First-principles data

Compound	Case	Method	Remark	Infrared intensity per cell for polarization perpendicular to the surface [km/mol]
amorphous InGaZnO4 with 6.9 OH per nm²	band of the O-H stretch of OH bonded to Ga (one mode per cell) at the reacting site after the step O-H* + AlMe3 → O-AlMe2* + CH4, 1.2 nm² cell	DFT (PBEsol)	not checked against measurements; one small patch, and a learned potential made the glass; the product may have lower forms	5.7
hydroxylated α-cristobalite SiO<sub>2</sub>(101) (single silanols, 4.9 OH/nm²)	band of the O-H stretch of OH bonded to Zr (the 2nd highest in wavenumber of 3 such; one mode per cell) at the reacting site before the step Zr-O-H* + Hf(NMe2)4 → Zr-O-Hf(NMe2)3* + HNMe2 (earlier: ZrCl4 binds at O-H and loses Cl as HCl, then H2O replaces the grafted group's Cl with OH, releasing HCl (three times)), cell area 1.6 nm²	rev-vdW-DF2	not checked against measurements	0.6
amorphous HfO<sub>2</sub> surface carrying 6.7 × 10¹⁴ OH/cm²	band of the Hf-O stretch of OH bonded to two Hf (the higher in wavenumber of 2 such; 2 modes per cell) at the reacting site after the step O-HfCl3* + H2O → O-HfCl2(OH)* + HCl (earlier: HfCl4 binds at O-H and loses Cl as HCl), cell area 1.2 nm²	DFT (PBEsol)	not checked against measurements; one small patch, and a learned potential made the glass; the product may have lower forms; less sure, as it couples to atoms that were held	17
hydroxylated α-Al2O3(0001), with 15.3 bridging OH per nm²	band of the rock of CH3 bonded to Si (mixed with the antisymmetric Si-C stretch of CH3 bonded to Si; Al-O stretch of OH bonded to two Al; the 3rd highest in wavenumber of 3 such; 2 modes per cell) at the reacting site after the step O-H* + SiMe3(NMe2) → O-SiMe3* + HNMe2, 1.4 nm² cell	r2SCAN+rVV10	not checked against measurements; the product may have lower forms	10
Si(100)-(2×1), with one H on each dimer atom	band of the C-H stretch of CH bonded to two C and Hf (8 modes per cell) at the reacting site after the step Si-H* + Hf(MeCp)2Me(OMe) → Si-Hf(MeCp)2(OMe)* + CH4, 1.2 nm² cell	rev-vdW-DF2	not checked against measurements; the product may have lower forms	2.9
β-Si<sub>3</sub>N<sub>4</sub>(0001) with 6.0 NH<sub>2</sub>/nm² and 6.0 NH/nm²	band of the C-H stretch of CH2 bonded to C and N (mixed with the C-H stretch of CH3 bonded to N; the lower in wavenumber of 2 such; 4 modes per cell) at the reacting site after the step N-H* + Hf(NEtMe)4 → N-Hf(NEtMe)3* + HNEtMe, cell area 1.5 nm²	r2SCAN+rVV10	not checked against measurements; the product may have lower forms	24